| crystal | space group | case | functional | remark | result | observed |
|---|---|---|---|---|---|---|
| 1T-HfS<sub>2</sub> | - | - | DFT-LDA | - | volume 20.6 Å^3/atom | - |
| Ruddlesden-Popper Ba<sub>2</sub>RuO<sub>4</sub> | - | +2% strain applied along the [100] axis | DFT (PBEsol) | - | volume 14.9 Å^3/atom | - |
| monoclinic TaNb<sub>4</sub>As<sub>5</sub> | C2/m, No. 12 | - | MACE-MPA-0 (machine-learned potential) | - | E<sub>form</sub> -0.33 eV/atom | - |
| WMoC2 | P63/mmc | +1.5% biaxial strain in the (0001) plane, other dimensions held | DFT (PBE) | - | theoretical energy band gap 0.00 eV | unstrained WMoC2 (hexagonal, P-6m2): band gap 0 eV (a metal, no gap) |
| Mn2Ir2SnSi | Pmn21 | - | PET-OMat-S (machine-learned potential) | - | arithmetic mean of the Voigt and Reuss shear moduli 37.17 GPa; polycrystalline Young's modulus (Hill) 99.90 GPa | - |
| orthorhombic TiNb<sub>4</sub>VN<sub>6</sub> | Pmm2, No. 25 | at p = 4 GPa | BLYP | - | theoretical energy band gap 0.00 eV | - |
| tetragonal PbSnSeTe | P4/mmm, No. 123 | - | PET-MAD-S 1.6 (machine-learned potential) | - | volume 31.4 Å^3/atom | - |
| Pt3Ni2Ge2Si3 | Cmmm | at 8 GPa | DFT-LDA | - | volume 13.5 Å^3/atom | - |
| ZrRuN2 | R-3m | - | DFT (PBEsol) | - | length of lattice vector a 3.288 angstrom; unit cell dimension c 13.27 angstrom; density 8.834 g/cm³; mean nearest-neighbour distance 2.174 angstrom; min. Ru–1NN distance 2.149 angstrom; distance from ruthenium to the furthest atom in its first coordination sphere 2.149 angstrom | - |
| VTiSi2 | Cmmm | on the lattice of HfTiSi2 | LAK | doubtful | average Fermi velocity 3.073 10⁵ m/s | - |
| monoclinic Ta<sub>3</sub>Nb<sub>2</sub>VN<sub>6</sub> | Pm, No. 6 | (100) in-plane biaxial strain of -2% | DFT (PBE) | - | length of lattice vector a 5.880 angstrom; b-axis length 2.874 angstrom; unit cell dimension c 7.481 angstrom; density 11.59 g/cm³; mean nearest-neighbour distance 2.151 angstrom; min. Nb–1NN distance 2.158 angstrom | - |
| tetragonal CsReS<sub>4</sub> | I4<sub>1</sub>/amd, No. 141 | - | HSE06 hybrid DFT | - | theoretical energy band gap 1.81 eV | - |
| Pb2BiNbO6 | Amm2 | -1% biaxial strain in the (010) plane | r2SCAN meta-GGA | - | distance from niobium to the furthest atom in its first coordination sphere 1.913 angstrom; out-of-plane strain normal to (010) 0.923 % | - |
| monoclinic Sc<sub>4</sub>Se<sub>3</sub>Te<sub>3</sub> | C2, No. 5 | - | PET-OMAD-S (machine-learned potential) | - | E<sub>form</sub> -1.31 eV/atom | - |
| trigonal In<sub>2</sub>Ga<sub>3</sub>AlSb<sub>6</sub> | P3m1, No. 156 | - | SevenNet-0 (machine-learned potential) | - | bulk elastic modulus 40 GPa | - |
| Be3Ti | R-3m | - | r2SCAN meta-GGA | - | magnetization M 0.23 μB/atom | - |